1. hexagonal IrSr<sub>3</sub>N<sub>3</sub> (P6<sub>3</sub>/m, hexagonal): r²SCAN magnetic moment per atom 0.13 μ_B/atom
2. Ca5Al2Si3O14 (P1): r²SCAN magnetic moment per atom 0.00 μ_B/atom
3. orthorhombic Sn<sub>4</sub>Pd (Ccce, orthorhombic): PBEsol magnetic moment per atom 0.00 μ_B/atom
4. Rb2LiNbS4 (P-1): r2SCAN+rVV10 magnetic moment per atom 0.00 μ_B/atom